First-principles data

At the r2SCAN+rVV10 level, Ru (0001) (P6<sub>3</sub>/mmc) with a Ta<sub>2</sub>N (0001) (P-31m) overlayer shows a work of separation of 6.34 J/m^2, a shortest distance across the interface of 2.47 Å and an interfacial contact potential of -0.256 eV.

According to r2SCAN+rVV10, CuBSe<sub>2</sub> (110) (I-42d) with a NdN (100) (Fm-3m) overlayer has a work of separation of 0.460 J/m^2, a shortest distance across the interface of 3.07 Å and an interface dipole barrier of -0.550 eV.

According to r2SCAN+rVV10, R-3m PtTe(0001) on R-3m MoB2(01-12) has a work of separation of 1.70 J/m^2, a shortest distance across the interface of 2.39 Å and an interfacial contact potential of 0.589 eV.

According to r2SCAN+rVV10, Cu<sub>2</sub>GeS<sub>3</sub> (010) (Cc) with a TiN (100) (Fm-3m) overlayer (remark: this method failed a lab check: work of separation) has a work of separation of 1.22 J/m^2.